First-principles data

Calculations on Ta4VC5 (R-3m) with PBE yield a lattice constant a of 3.136 Å and a lattice constant c of 38.10 Å.
Calculations on ordered Ge0.75Sn0.25 (No. 115) with PBEsol yield a lattice constant a of 4.168 Å and a lattice constant c of 5.919 Å.
Calculations on the tantalum tungsten arsenide TaWAs2 (No. 25) with r2SCAN yield a lattice constant a of 3.379 Å, a lattice constant b of 3.392 Å and a lattice constant c of 5.855 Å.
With PBEsol, we obtain for ordered W0.75Mo0.25O3 (No. 75) a lattice constant a of 5.241 Å and a lattice constant c of 7.882 Å.
Measurements on VSb2 (I4/mcm) find a = 6.54, c = 5.62 Å (CuAl2 type (C16)). Calculations on VSb2 (I4/mcm) with PBEsol yield a lattice constant a of 6.517 Å, a lattice constant c of 5.514 Å, a density of 8.352 g/cm³, a mean distance to the nearest neighbour of 2.797 Å and a shortest distance between two atoms of 2.757 Å.
With r²SCAN+D3(BJ), we obtain for WSSe (No. 187) a lattice constant a of 3.230 Å and a lattice constant c of 25.51 Å.
With r2SCAN, we obtain for In2AlBAs4 (No. 25) a lattice constant a of 3.968 Å, a lattice constant b of 7.971 Å, a lattice constant c of 5.793 Å, a density of 5.140 g/cm³, a mean distance to the nearest neighbour of 2.333 Å and a mean distance from As to its nearest neighbour of 2.235 Å.
With r2SCAN, we obtain for a substitutional P impurity at the As site (PAs) in lautite (CuAsS) (P doping level: 12.5%) a lattice constant a of 11.31 Å, a lattice constant b of 3.747 Å, a lattice constant c of 5.389 Å, a mean distance from the doped site to its 4 nearest neighbours of 2.302 Å and a change in volume per atom of -1.223 %.
With PBE, we obtain for a substitutional Ga impurity at the Zn site (GaZn) in ordered Mg0.5Zn0.5O (No. 156) (1 out of 9) a lattice constant a of 3.306 Å, a lattice constant c of 5.228 Å, a mean distance from the doped site to its 4 nearest neighbours of 1.913 Å and a change in volume per atom of 0.780 %.
With PBEsol, we obtain for the zinc cadmium tin oxide ZnCdSn2O6 (No. 146) a lattice constant a of 5.409 Å and a lattice constant c of 14.39 Å.
With LDA, we obtain for a substitutional Ge impurity at the B site (GeB) (next to 3 As and 1 Sb) in B2AsSb (No. 160) (1 out of 14) a lattice constant a of 3.556 Å, a lattice constant c of 17.38 Å, a mean distance from the doped site to its 4 nearest neighbours of 2.454 Å and a change in volume per atom of 3.698 %.
With PBEsol, we obtain for Mn substituting for Li in LiHS (Pmc21) (12.5% Mn) a lattice constant a of 6.113 Å, a lattice constant b of 3.799 Å and a lattice constant c of 7.577 Å.
With PBEsol, we obtain for polar orthorhombic HfO2 (No. 29) a lattice constant a of 5.228 Å, a lattice constant b of 5.017 Å and a lattice constant c of 5.042 Å.
Calculations on the hafnium tungsten oxide HfWO5 (No. 26) with PBEsol yield a lattice constant a of 3.763 Å and a lattice constant b of 6.220 Å.
Calculations on Ca substituting for Ba in cubic BaZrO3 (Pm-3m) (1 in 8) with PBEsol yield a lattice constant a of 4.177 Å and a change in volume per atom of -0.968 %.
With PBE, we obtain for Si2GeO6 (No. 5) a lattice constant a of 8.806 Å, a lattice constant b of 4.999 Å, a lattice constant c of 5.573 Å and a β of the conventional cell of 90.66 °.